First-principles data

Q: What does DFT-r2SCAN give for an O vacancy near the interface of HfO2 on GaN(0001) (0.8 Å into the amorphous HfO2 from interface 1, the Ga face, (0001), of GaN against HfO2) (remark: one site in one model; shallow levels aren't counted; includes a wider rearrangement of the stack; a lower structure may be missing)?
A: The q(EF = E_VBM), GaN is 2 e and the q(EF = E_CBM), GaN is 0.00 e.

Task: estimate the HISS result for Ga on Si's site near the interface of SiO2 on the polar faces of GaN (5.7 Å into the amorphous SiO2 from interface 2, the N face, (000-1), of GaN against SiO2, at a site bonded to 4 O) (remark: one site in one model; shallow levels aren't counted).
Answer: q(EF = E_VBM), GaN 0.00 e and q(EF = E_CBM), GaN -1 e

Task: estimate the DFT-HSE06 result for an O vacancy with added H and F near the interface of Al2O3 on GaN(0001) (0.8 Å deep in a-Al2O3 on Ga-face GaN (0001), interface 1) (remark: one site in one model; shallow levels aren't counted).
Answer: q(EF = E_VBM), GaN 2 e and q(EF = E_CBM), GaN 0.00 e

Task: estimate the TASK result for Si on Ga's site with added H near the interface of Al2SiO5 on GaN(0001) (3.5 Å into the GaN from interface 1, the Ga face, (0001), of GaN against Al2SiO5) (remark: one site in one model; shallow levels aren't counted; the passivant doesn't stay bonded at the defect).
Answer: q(EF = E_VBM), GaN 2 e and q(EF = E_CBM), GaN 0.00 e

Q: What does HISS give for near-interface Ga vacancy in a pseudomorphic Al0.5Ga0.5N/GaN(0001) heterostructure (depth 1.6 Å in GaN, interface 2 = N-polar (000-1) GaN meeting Al0.5Ga0.5N, 4 N nearest neighbours) (remark: one site in one model; shallow levels aren't counted; the defect moves or rebonds away from this site; a broken-symmetry spin state)?
A: The q(EF = E_VBM), GaN is 4 e and the q(EF = E_CBM), GaN is -3 e.